DFT results

RPBE on r2SCAN geometries predicts that Cr diffusing interstitially in Mo₂C (Pbcn, #60) (axes a < c < b) (remark: not checked against measurements) has an activation energy for migration in the [001] direction of 0.82 eV, a migration energy for three-dimensional diffusion of 1.26 eV and a dissolution energy of Cr at the rate-limiting saddle point (reference: bulk chromium) of 5.05 eV.

optB86b-vdW on r2SCAN geometries gives Bi diffusion via vacancies in TaN (P6̄2m, #189) (on the Ta sublattice, in a pair with one Ta vacancy) (remark: not checked against measurements; activation energies built on it missed their lab check) an activation energy for migration in the [001] direction of 4.71 eV, an upper-bound activation energy for migration in three dimensions of 6.23 eV and a highest saddle-point energy for solute jumps, relative to the most stable solute–vacancy pair of 0.39 eV.

PBEsol on r2SCAN geometries predicts that Ni migration by the vacancy mechanism in Au (Fm-3m) (on Au's site, paired with a vacancy of Au) (remark: not checked against measurements) has a migration energy for three-dimensional diffusion of 0.93 eV, a highest saddle-point energy for solute jumps, relative to the most stable solute–vacancy pair of 0.93 eV and an E_b(solute–vacancy), with E_b > 0 for attraction of 0.03 eV.

DFT (PBEsol) predicts that diffusion of the Ni vacancy in bulk Pnma NiSi (remark: the same calculation in r2SCAN missed its lab check) has an energy barrier for migration of 2.02 eV.

DFT (PBEsol) predicts that diffusion of the Al vacancy along the coincidence interface of IrAl(110) with O-terminated α-quartz SiO2(0001) (10:6 supercell match, relative rotation 0°, with the strain (1.4% and -0.6%) applied to SiO₂) (remark: the same calculation in r2SCAN missed its lab check; an idealized interface) has an energy barrier to migration along [001] of 2.70 eV, an energy barrier to migration along [11̄0] of 2.15 eV, a minimum migration barrier over directions, relative to the bulk value of -0.30 eV and a migration barrier in the easiest direction minus the bulk's, plus the segregation energy of 1.20 eV.

optB86b-vdW on r2SCAN geometries gives Rh diffusing interstitially in Hf (P6₃/mmc, #194) (remark: not checked against measurements; activation energies built on it missed their lab check) an activation energy for migration in the [010] direction of 0.16 eV, a migration barrier within the (001) plane of 0.17 eV and a migration energy for three-dimensional diffusion of 0.16 eV.

HSE06 hybrid DFT gives He migration by the interstitial mechanism in cubic Y2O3 (Ia-3) (path: the lowest for long-range travel, charge 0) (remark: not checked against measurements) a diffusion energy barrier of 0.83 eV, a ΔV_m (> 0 if the migration barrier rises under compression) of 2.1 Å^3, a lowest slope of migration energy vs. tensile biaxial strain in the (001) plane among hop orientations of -30 meV/%, a dE_m/dε for in-plane biaxial strain, (001) plane (ε > 0 in tension, max. over orientations) of -5 meV/%, a min. dE_m/dε over orientations (uniaxial stress ∥ [110], tensile ε > 0) of -32 meV/% and a highest change in migration barrier per unit tensile strain over all orientations, uniaxial stress along [110] of 8 meV/%.

optB86b-vdW on r2SCAN geometries predicts that Ta diffusion via vacancies in V₂AlC (P6₃/mmc, #194) (on the Al sublattice, in a pair with one Al vacancy) (remark: not checked against measurements; activation energies built on it missed their lab check) has a migration barrier within the (001) plane of 1.18 eV and a highest saddle-point energy for solute jumps, relative to the most stable solute–vacancy pair of 1.18 eV.

r2SCAN meta-GGA gives Zr diffusion via vacancies in Ti₂N (P4₂/mnm, #136) (on the Ti sublattice, in a pair with one Ti vacancy) (remark: not checked against measurements; activation energies built on it missed their lab check) an activation energy for migration in the [001] direction of 2.44 eV, an upper-bound activation energy for migration in three dimensions of 2.48 eV and a highest saddle-point energy for solute jumps, relative to the most stable solute–vacancy pair of 2.08 eV.

r2SCAN meta-GGA gives Pd migration by the interstitial mechanism in Ti3SiC2 (P63/mmc) (remark: not checked against measurements) a migration barrier within the (001) plane of 0.20 eV and a dissolution energy of Pd at the rate-limiting saddle point (reference: bulk palladium) of 0.58 eV.

PBEsol on r2SCAN geometries predicts that Sc diffusion via vacancies in NbAl₃ (I4/mmm, #139) (on the Al sublattice, in a pair with one Al vacancy) (remark: not checked against measurements; activation energies built on it missed their lab check) has a migration barrier within the (001) plane of 1.20 eV, an upper-bound activation energy for migration in three dimensions of 1.70 eV and a highest saddle-point energy for solute jumps, relative to the most stable solute–vacancy pair of 0.28 eV.

RPBE on r2SCAN geometries predicts that Mn diffusion via vacancies in MoC (P6̄m2, #187) (on the C sublattice, in a pair with one C vacancy) (remark: not checked against measurements; activation energies built on it missed their lab check) has a migration barrier within the (001) plane of 2.32 eV, an upper-bound activation energy for migration in three dimensions of 4.07 eV and a highest saddle-point energy for solute jumps, relative to the most stable solute–vacancy pair of 1.64 eV.

HSE06 hybrid DFT gives Br diffusing interstitially in zinc blende GaP (F4̄3m, #216) (path: the lowest for long-range travel, charge +1) (remark: not checked against measurements) a diffusion energy barrier of 1.04 eV, a ΔV_m (> 0 if the migration barrier rises under compression) of 4.4 Å^3, a lowest slope of migration energy vs. tensile biaxial strain in the (001) plane among hop orientations of -81 meV/%, a dE_m/dε for in-plane biaxial strain, (001) plane (ε > 0 in tension, max. over orientations) of 78 meV/%, a min. dE_m/dε over orientations (uniaxial stress ∥ [110], tensile ε > 0) of -41 meV/% and a highest change in migration barrier per unit tensile strain over all orientations, uniaxial stress along [110] of 48 meV/%.

DFT (PBEsol) predicts that atomic Ti adsorbed on the Si-terminated surface of (110)-oriented C49 TiSi₂ (as-cleaved surface cell kept, top atoms shifted to the lowest minimum found) (remark: the same calculation in r2SCAN missed its lab check on pure metals' adatoms; its lowest form is Si vacancy plus Ti on Si's site plus 2 × Si adatom; a lower form of the defect may exist; uses lower magnetic states in which it wasn't relaxed; another, rearranged cut of this plane is lower; this form of the face wouldn't be stable in equilibrium) has a migration energy barrier in the [001] direction of 1.65 eV, a diffusion activation energy parallel to [001], including the defect formation energy, for the stoichiometric crystal at 300 °C of 1.86 eV and a TS energy along [001] relative to the unreconstructed defect of 1.11 eV.

r2SCAN meta-GGA gives Ca diffusion via vacancies in RuSi (Pm3̄m, #221) (on the Si sublattice, in a pair with one Si vacancy) (remark: not checked against measurements; activation energies built on it missed their lab check) a migration energy for three-dimensional diffusion of 2.41 eV and a highest saddle-point energy for solute jumps, relative to the most stable solute–vacancy pair of 2.41 eV.

r2SCAN meta-GGA gives Pd diffusing interstitially in BN (F4̄3m, #216) (path: the lowest for long-range travel, charge 0) (remark: not checked against measurements) a diffusion energy barrier of 2.32 eV, a ΔV_m (> 0 if the migration barrier rises under compression) of -0.7 Å^3, a lowest slope of migration energy vs. tensile biaxial strain in the (001) plane among hop orientations of -30 meV/%, a dE_m/dε for in-plane biaxial strain, (001) plane (ε > 0 in tension, max. over orientations) of 58 meV/%, a min. dE_m/dε over orientations (uniaxial stress ∥ [110], tensile ε > 0) of -45 meV/% and a highest change in migration barrier per unit tensile strain over all orientations, uniaxial stress along [110] of 66 meV/%.